PBEsol predicts that Pd6Ge2S [P-62m] (remark: without LO-TO splitting) has a highest zone-center phonon of 236 cm-1. PET-MAD-S 1.6 (machine-learned potential) gives Ca3NBi [P63/mmc] (remark: without LO-TO splitting) a highest zone-center phonon of 605 cm-1.